Computed values

InGaZnO4 (P2/m), Sn on Ga's site next to interstitial O, Ga and Zn ordered in rows, charge -1, atom: O with 2 Zn at 1.87 to 1.88 Å, 1 Sn at 1.93 Å and 1 O at 2.44 Å, part of the defect
functional: PBEsol ΔSCF on r²SCAN geometries
remark: such values missed their lab check
O 1s core-level binding energy shift relative to the average over O sites in the perfect crystal: -1.95 eV